DFT results

compound	symmetry	case	measured	method	remark	result
osmium dioxide (OsO2)	C2/m, no. 12	-	OsO2 (P42/mnm): formation enthalpy = -294.55 kJ/mol (298 K)	r²SCAN	-	formation energy -0.99 eV/atom
RbKCr2Se2	P4mm	-	-	r²SCAN	-	density 4.11 g/cm³; energy above competing phases 192 meV/atom; cohesive energy 3.01 eV/atom; states at Fermi level 0.05 per eV per atom
potassium cuprate(III) (KCuO2)	Cmcm, no. 63	-	-	HSE06	-	theoretical least direct gap 3.35 eV
YNiAs	F-43m, no. 216	-	-	r²SCAN	-	density 6.63 g/cm³; energy above competing phases 180 meV/atom; cohesive energy 4.91 eV/atom
RbNi2Se2	I4/mmm, no. 139	-	-	r²SCAN	-	volume 21.3 Å³/atom
LiFeS2	Pna21	-	-	PBE	-	magnetic moment 0.00 μB/atom
molybdenum disulphide (MoS2)	P-3m1, no. 164	-	MoS2 (P63/mmc): formation enthalpy = -65.8 kcal/mol (298 K, crystalline, fluorine bomb calorimetry)	PBE	-	formation energy -0.61 eV/atom
RbAu4In4	I4/m, no. 87	-	-	r2SCAN+rVV10	-	volume 25.8 Å³/atom
Li2RhF7	Cccm, no. 66	-	-	PBE	-	density 2.93 g/cm³; energy above competing phases 20 meV/atom; cohesive energy 3.75 eV/atom; states at Fermi level 0.93 per eV per atom
K2FeTcS4	P4222, no. 93	-	-	r2SCAN+rVV10	the magnetic order is undecided	magnetic moment 0.12 μB/atom
FeAlF6	R-3, no. 148	-	-	r²SCAN	-	magnetic moment 0.00 μB/atom
Tl2Cu3Pd3O8	C2/c, no. 15	-	-	HSE06+D3	-	magnetic moment 0.00 μB/atom
PCl3	Pnma	-	-	DD-r2SCANH	-	theoretical band gap 6.64 eV
cubic Laves phase YCo2	-	ISPIN = 1	-	r²SCAN	-	shear modulus 48 GPa; Young's modulus 129 GPa
calcite-type ScBO3	R-3c	-	density = 3.47 g/cm³ (calcite, X-ray)	r²SCAN	-	density 3.44 g/cm³; energy above competing phases -18 meV/atom; cohesive energy 7.02 eV/atom
Co4O5	P-1	-	-	r2SCAN+U+rVV10	-	density 5.38 g/cm³; energy above competing phases 209 meV/atom
EuZr(BO3)2	P63/m, no. 176	-	-	r²SCAN	-	formation energy -3.13 eV/atom
MnFeO3(OH)	C2/m, no. 12	-	-	r2SCAN+rVV10	-	density 4.95 g/cm³; energy above competing phases 53 meV/atom; cohesive energy 4.84 eV/atom
K2TiP2	Ibam, no. 72	-	-	r²SCAN	-	electronic permittivity by r2SCAN 7.07
C14 FeBe2	-	-	-	r²SCAN	-	bulk modulus 154 GPa
potassium tetraselenoantimonate (K3SbSe4)	I-43m, no. 217	-	-	PBE	-	formation energy -0.86 eV/atom
Ca2ZrTeO6	R3	-	-	r²SCAN	-	formation energy -2.69 eV/atom
NbPtSn	F-43m, no. 216	-	-	PBE	-	magnetic moment 0.30 μB/atom
RhNbO4	I41md, no. 109	-	-	HSE06	-	theoretical band gap 2.52 eV